DFT results

Q: What does DFT (r2SCAN) give for a defect pair of the boron interstitial and a tungsten-site vacancy in tetragonal WSi2 [I4/mmm] (in a hole beside the vacant site) (remark: not checked against measurements)?
A: The formation energy relative to that of off-center B on W's site is -0.47 eV, the formation energy relative to that of B's most stable site (extreme W-rich limit, where a native defect costs no energy) is 7.62 eV, the formation energy relative to that of B's most stable site (extreme Si-rich limit, where a native defect costs no energy) is 0.00 eV and the formation energy relative to that of B's most stable site (chemical potentials midway between their two extremes) is 3.49 eV.